First-principles data

[ωB97X-D3(BJ)] gaseous LaH(iPr)2⁺, doublet, cation of: hydridodiisopropyllanthanum: net atomic charge of lanthanum in the Hirshfeld scheme = 0.85 e, q_Hirshfeld(terminal H on central La) = -0.25 e, least positive Hirshfeld charge on one isopropyl ligand = 0.00 e, most positive Hirshfeld charge on one isopropyl ligand = 0.40 e, unpaired spin population on lanthanum from Hirshfeld analysis = 0.11, Hirshfeld atomic spin population of the lone hydrogen atom on the central lanthanum = 0.01